DFT results

According to r2SCAN, SrMnWO6 (P312, trigonal) has a V/N of 13.3 Å^3/atom.

According to r2SCAN, GdSH (P-6m2) has a stiffness matrix element C44 of 62.07 GPa, a largest on-site spin moment of 6.777 μB, an isotropic Poisson ratio (VRH) of 0.203, an aggregate compressional wave velocity V_P of 5.290 km/s, a S-wave velocity of the polycrystalline material of 3.231 km/s and a θ_D from the mean sound velocity of 424.4 K.

At the PET-MAD-S 1.6 (machine-learned potential) level, Tl3BiTe4 (I4/mmm) shows a stiffness matrix element C44 of 7.64 GPa, an isotropic Poisson ratio (VRH) of 0.341, an aggregate compressional wave velocity V_P of 2.529 km/s, a S-wave velocity of the polycrystalline material of 1.242 km/s and a θ_D from the mean sound velocity of 128.4 K.

According to PET-MAD-S 1.6 (machine-learned potential), Fr2PtF5 (P4/mmm, tetragonal) has an arithmetic mean of the Voigt and Reuss shear moduli of 15.81 GPa, a Young's modulus (Voigt–Reuss–Hill average) of 40.33 GPa, a stiffness matrix element C11 of 43.27 GPa, a stiffness matrix element C12 of 9.93 GPa, a stiffness matrix element C13 of 21.32 GPa and a stiffness matrix element C33 of 109.8 GPa.

At the LDA level, SrRu2Sn2 (I4/mmm) shows an E_form of -0.19 eV per atom.

According to r2SCAN+D3(BJ), NbWS2Se2 (Pm, monoclinic) (-0.8% biaxial strain in the (001) plane) has a unit-cell parameter a of 5.687 Å, a lattice constant b of 3.280 Å, a unit-cell parameter c of 12.67 Å, a ρ_calc of 7.012 g cm⁻³, a mean NN distance of 2.467 Å and a shortest center-to-vertex distance in the S coordination polyhedron of 2.414 Å.

At the AM05 level, NbMoRuCo (F-43m, cubic) (-1.2% uniaxial strain along [111]) shows a calculated energy band gap of 0.00 eV.

According to vdW-DF-cx, ZnInGaSe3Te (P1) (P1 order with 67% unlike pairs) (remark: doubtful: it includes the strain energy of another functional's geometry) has an E_form of -0.50 eV per atom.

According to r2SCAN, AlBiO3 (C2/m, monoclinic) (+2% biaxial strain in the (001) plane, other dimensions held) has a median energy of optical excitations of 6.927 eV, an energy relative to the unstrained structure of 7.320 meV/atom and an average in-plane normal stress (+ tensile, − compressive) of 5.008 GPa.

At the PBEsol level, PtIrCu2Al2 (Fmm2, orthorhombic) shows a minimum optical phonon frequency ω_min at the Γ point (imaginary modes negative) of -125.4 cm-1.

According to sX-LDA, VSb3Se8 (R-3m, rhombohedral) has a calculated energy band gap of 0.00 eV.

At the PET-OMat-S (machine-learned potential) level, Na3NbS2Se2 (Cmm2, orthorhombic) shows a bulk modulus B_0 of 8 GPa.